- MoRe4C3 in P-6m2: r2SCAN ΔEf -0.10 eV per atom
- FeCN3H6S2 in C2/c: the RPA on the spins' coupling (on r2SCAN+U's orbitals) RPA ferromagnetic stabilization energy -559 meV per magnetic atom
- TaVS6 in Pm: r2SCAN ΔEf -0.83 eV per atom
- MgAl2Se4 in Fd-3m, (310) surface: r2SCAN+rVV10 specific surface energy 0.64 J/m²
- Mn3ZrS5 in C2/m: r2SCAN+rVV10 ρ_calc 4.31 g/cm³, E_hull (compound itself excluded from the hull) 18 meV atom⁻¹, cohesive energy of the solid 4.84 eV per atom
- LaCo2Cu3 in P6/mmm: r2SCAN ρ_calc 8.20 g/cm³, E_hull (compound itself excluded from the hull) 32 meV atom⁻¹, cohesive energy of the solid 4.26 eV per atom, electronic DOS g(EF) 0.47 per eV per atom
- Al2HfS5 in P-3m1: r2SCAN+rVV10 V/N 20.6 Å³ per atom
- V4PtGa3 in P-4m2: PBEsol ΔEf -0.33 eV per atom